Calculated properties

## triclinic Sn2Si5CGe6 in P1, No. 1, C(Ge)^0 defect (site 5 of 6), 28-atom cell, from the pure elements
r²SCAN+rVV10 results
remark: doubtful: it includes the strain energy of another functional's geometry
formation energy: 2.0 eV

## YNi2CuGa4 in R-3m, (11-20) surface, 4.1 Å film
r2SCAN results
E_vac − EF: 4.4 eV

## PdIn in Pm-3m, Sb substituting for In, 1 in 16
r2SCAN results
remark: doubtful
substitution energy E_sub: 0.9 eV

## orthorhombic CuBiHfS4 in Imma, No. 74, Ti(Hf) defect, 1 in 4
PBEsol results
substitution energy E_sub: 0.8 eV

## rhombohedral CsICl6 in R-3m, No. 166
SCAN results
remark: doubtful
effective mass of electrons: 0.86 m₀

## monoclinic Sr3Pd2Sn3 (010) in C2/m, No. 12, 11.7 Å film
PBEsol results
surface energy: 1.1 J/m2

## monoclinic Hg4Zn2Se3Te3 in Pm, No. 6, As(Te) defect (next to 4 Hg), 1 in 6
r2SCAN results
a-axis length: 7.520 Å
b-axis lattice constant: 4.332 Å
c-axis length: 10.81 Å
doped-site bond distance d_avg, averaged over the 4 nearest neighbours: 2.565 Å
relative change in volume per atom: -2.141 %

## orthorhombic Ti5C4O (010) in Immm, No. 71, 8.5 Å film
r2SCAN results
average DOS within approximately ±0.2 eV of the Fermi level: 0.204 states/eV per atom

## hexagonal tungsten dinitride (WN2) in P6_422, No. 181, (11-20)-oriented surface, 6.8 Å film
LDA results
E_vac − EF: 5.1 eV

## orthorhombic BeZn2SSe2 (100) in Imm2, No. 44, 3.8 Å film
PBEsol results
valence band maximum below the vacuum level: 5.8 eV

## Sc4GaGeC2 in P-6m2, (11-20) surface, 6.5 Å film
HISS results
remark: doubtful
average DOS within approximately ±0.2 eV of the Fermi level: 0.191 states/eV per atom

## Ta4Pt4Si3Ge in Cm
SOGGA results
cell volume per atom: 15 Å³/atom

## chalcopyrite copper gallium telluride, Ge(Cu) defect, 1 in 16
r2SCAN results
computed widest DOS gap near the Fermi level EF: 0.672 eV
computed gap between the highest occupied and lowest unoccupied levels: 0.000 eV
lab value: undoped CuGaTe2 (chalcopyrite, I-42d): band gap 1.2 eV (300 K)

## Ga5Al2P7 in Cm, neutral Ga-on-P antisite (site 4 of 7), 42-atom cell
r2SCAN results
remark: doubtful: the moment doesn't fit the electron count, so bands are partly filled on this k-mesh
total magnetic moment per cell: 1.186 Bohr magnetons
max. atomic spin moment ms: 0.166 Bohr magnetons

## La2RhPdGe4 in Amm2, (110) surface, 7.7 Å film
r2SCAN results
E_vac − EF: 3.7 eV

## tetragonal TlHBr2 (100) in I4/mcm, No. 140, 3.7 Å film
TASK results
electron affinity: 2.0 eV

## trigonal CsScGeBr6 in P312, No. 149
PBEsol results
cell volume per atom: 38 Å³/atom

## hexagonal Na3Ca3AlSb4 in P6_3mc, No. 186, Lu(Ca) defect, 1 in 12
r2SCAN results
a-axis length: 10.04 Å
c-axis length: 7.508 Å
doped-site bond distance d_avg, averaged over the 14 nearest neighbours: 3.525 Å
relative change in volume per atom: -1.085 %

## Ta3NbC2N2 in P3m1, neutral Nb vacancy, 32-atom cell
r2SCAN results
average DOS within approximately ±0.4 eV of the Fermi level: 0.459 states/eV per atom

## rhombohedral CaSb (11-20) in R3m, No. 160, 9.7 Å film
rev-vdW-DF2 results
remark: doubtful: it includes the strain energy of another functional's geometry
surface energy: 0.8 J/m2

## rhombohedral ZrNb2CrC4 (11-20) in R3m, No. 160, 4.7 Å film
r2SCAN results
total magnetic moment per atom: 0.2 μB per atom

## Ta10Nb, (001) slab, about 7 Å thick ({510} on the underlying cubic axes), with W for the outermost Ta
WC results
average DOS within approximately ±0.2 eV of the Fermi level: 0.989 states/eV per atom

## Sc5Pd4Au in P4/mmm, (110) surface, 9.2 Å film
r²SCAN+SOC results
remark: doubtful: it includes the strain energy of another functional's geometry
surface energy: 1.2 J/m2

## tetragonal EuCuOSe (100) in P4/nmm, No. 129, 3.9 Å film
HSE06 results
computed electronic band gap: 0.0 eV